DFT results

Formula, Case, Theory, Remark, Result
wurtzite GaN with Be on 16.7% of the cation sites and Zr on 16.7% of the cation sites, "stress-free, one quasi-random Ga32Be8Zr8N48 cell", LDA, not checked against measurements, lattice constant a 3.181 Å; lattice constant c 5.034 Å
"InGaZnO4 (amorphous, quench rate = 3 K/ps)", "O atom (bonded to 1 In and 2 Ga; to 2 In and 2 Ga without the defect; 1.81 Å from the defect) at interstitial H (charge +1; as a hydroxyl; nearest metals Ga at 2.5 Å, Ga at 2.5 Å, In at 2.7 Å, In at 2.7 Å and In at 3.0 Å)", LAK on r²SCAN geometries, such values missed their lab check; a learned potential made the glass, quadrupole coupling C_Q of ¹⁷O 3.34 MHz
hydrogenated amorphous silicon carbonitride (SiCN:H) with 21% H (modelled as Si46N32C26H28), one Ar atom, transition-state theory on r²SCAN+rVV10, not checked against measurements; the glass is a bond-switching model; uncertain by an order of magnitude or more; a real film may be far more permeable, "log10 of the permeability in mol/(m s Pa) (dilute gas, 25 °C, median over 5 cells) -59.7; log10 of the permeability in mol/(m s Pa) (dilute gas, 200 °C, median over 5 cells) -42.9; log10 of the permeability in mol/(m s Pa) (dilute gas, 400 °C, median over 5 cells) -34.4"
free-standing (100) slab of polar orthorhombic (Pca21) HfO2 with 6 cation layers, "c-axis polarization, NH-for-O substitution on both sides of the slab (1 per side, cell area 25 Å²)", LDA on r²SCAN+rVV10 geometries, not checked against measurements; sensitive to the arrangement of H, magnitude of the difference between its faces' vacuum levels 0.00 eV